DFT results

| compound | symmetry | case | method | remark | result |
|---|---|---|---|---|---|
| tantalum disilicide (TaSi$_2$) | P6$_2$22, #180 | migration of the C interstitial | RPBE on rescaled r²SCAN geometries | not checked against measurements | 3D migration energy barrier E$_m$ without zero-point correction 0.72 eV; migration energy E$_m$ for three-dimensional diffusion including r2SCAN ZPE 0.68 eV |
| niobium (Nb) | Im$\bar{3}$m, #229 | migration of the B interstitial | RPBE on rescaled r²SCAN geometries | the same calculation in r2SCAN missed its lab check on diffusivities | 3D migration energy barrier E$_m$ without zero-point correction 0.87 eV; migration energy E$_m$ for three-dimensional diffusion including r2SCAN ZPE 0.83 eV |
| zirconium nitride (ZrN) | Fm$\bar{3}$m, #225 | migration of the B interstitial, resting state: B_N + kicked-out N | DFT (r2SCAN) | not checked against measurements | 3D migration energy barrier E$_m$ without zero-point correction 2.68 eV; E$_m$ (3D diffusion, with ZPE) 2.65 eV |
| Pd | Fm-3m | Br migration by the interstitial mechanism | r²SCAN+rVV10 on rescaled r²SCAN geometries | not checked against measurements; run without spin, though r2SCAN would give the crystal moments; the small cell strains the interstitial, raising its energy; the small cell strains the saddle, raising its energy; the barrier differs much at the rougher settings that chose the path | 3D migration energy barrier E$_m$ without zero-point correction 0.46 eV; migration energy E$_m$ for three-dimensional diffusion including r2SCAN ZPE 0.44 eV |
| iridium monosilicide (IrSi) | Pnma, #62 | migration of the Br interstitial, resting state: Br_Si + kicked-out Si | PBEsol on rescaled r²SCAN geometries | not checked against measurements; the lowest interstitial has a host atom off its site, which may take a high barrier to reach; the small cell strains the interstitial, raising its energy; the small cell strains the saddle, raising its energy | 3D migration energy barrier E$_m$ without zero-point correction 1.69 eV; migration energy E$_m$ for three-dimensional diffusion including r2SCAN ZPE 1.69 eV |